Formula, Space group, Functional, Remark, Formation energy referenced to the F-43m phases of InSnBi and InSnSb [meV atom⁻¹]
In2Sn2BiSb, P-4m2, DFT (PBEsol), doubtful: the cell and its end members may not have kept one structure, -1.047
In4Sn4Bi3Sb, "P-43m, no. 215", DFT (LDA), doubtful: the cell and its end members may not have kept one structure, -0.381